We ran ωB97X-D3(BJ) on the post-reaction complex for the gas-phase ligand metathesis ReCl5 + Al(CH3)3 → Re(CH3)Cl4 + Al(CH3)2Cl (S = 1) and found that its rhenium–chlorine distance for the bond that the reaction cleaves is 2.55 angstrom, its Re-Cl MBO (bond broken on reaction) is 0.52, its aluminum–carbon distance for the bond that the reaction cleaves is 3.62 angstrom, its Al-C MBO (bond broken on reaction) is 0.00, its Re–C separation for the bond created by the reaction is 2.09 angstrom and its Mayer bond order for the rhenium–carbon bond established in the course of the reaction is 1.11.

We ran ωB97X-V on the transition state of the gas-phase ligand exchange ReCl5 + Zn(C2H5)2 → Re(C2H5)Cl4 + Zn(C2H5)Cl (triplet path) and found that its breaking Re–Cl bond length is 2.33 angstrom, its Re-Cl Mayer bond order (breaking bond) is 0.95, its breaking Zn–C bond length is 1.98 angstrom, its Zn-C Mayer bond order (breaking bond) is 0.89, its length of the developing rhenium–carbon bond is 3.33 angstrom and its Re–C Mayer bond order (forming bond) is 0.11.